RPBE gives a single Rh adatom at an A step (with a square microfacet) of Au(111) (remark: the same calculation in r2SCAN+rVV10 missed its lab check on barriers; the adatom is metastable, as it's lower once it enters or rearranges the surface) a hopping activation energy on the upper side of the step, on the terrace of 0.174 eV, an activation energy for adatom hopping along the foot of the step of 0.683 eV, an activation energy for hopping down over the step edge, starting at the upper edge of 0.556 eV, an Ehrlich–Schwoebel barrier for hopping (step-descent saddle energy minus terrace saddle energy) of 0.294 eV, a step-down diffusion barrier via atomic exchange, relative to the upper-edge site of 0.016 eV and an excess energy of the exchange-descent transition state over the terrace-diffusion transition state of -0.247 eV. r²SCAN+rVV10 predicts that an adsorbed Cu monomer at a type-B step (triangular microfacet) on Ag(111) (remark: this method missed its lab check on barriers) has a hopping activation energy on the upper side of the step, on the terrace of 0.076 eV, an activation energy for adatom hopping along the foot of the step of 0.309 eV, an activation energy for hopping down over the step edge, starting at the upper edge of 0.446 eV, an Ehrlich–Schwoebel barrier for hopping (step-descent saddle energy minus terrace saddle energy) of 0.377 eV, a step-down diffusion barrier via atomic exchange, relative to the upper-edge site of 0.118 eV and an excess energy of the exchange-descent transition state over the terrace-diffusion transition state of 0.049 eV. RPBE gives a single Zn adatom at an A step (with a square microfacet) of Ru(0001) (remark: the same calculation in r2SCAN+rVV10 missed its lab check on barriers) a hopping activation energy on the upper side of the step, on the terrace of 0.069 eV, an activation energy for adatom hopping along the foot of the step of 0.396 eV, an activation energy for hopping down over the step edge, starting at the upper edge of 0.096 eV and an Ehrlich–Schwoebel barrier for hopping (step-descent saddle energy minus terrace saddle energy) of 0.120 eV. r²SCAN+rVV10 predicts that a single Al adatom at a B step (with a triangular microfacet), with Bi in every second site of its edge, of Al(111) (remark: this method missed its lab check on barriers; it may sink or react before it hops; the added element's arrangement is assumed) has a hopping activation energy on the upper side of the step, on the terrace of 0.145 eV. PBEsol predicts that a single Ta adatom at an A step (with a square microfacet) of Pt(111) (remark: the same calculation in r2SCAN+rVV10 missed its lab check on barriers; the adatom is metastable, as it's lower once it enters or rearranges the surface) has a hopping activation energy on the upper side of the step, on the terrace of 0.140 eV, an activation energy for adatom hopping along the foot of the step of 1.065 eV, an activation energy for hopping down over the step edge, starting at the upper edge of 1.423 eV, an Ehrlich–Schwoebel barrier for hopping (step-descent saddle energy minus terrace saddle energy) of 1.106 eV, a step-down diffusion barrier via atomic exchange, relative to the upper-edge site of 0.029 eV and an excess energy of the exchange-descent transition state over the terrace-diffusion transition state of -0.289 eV.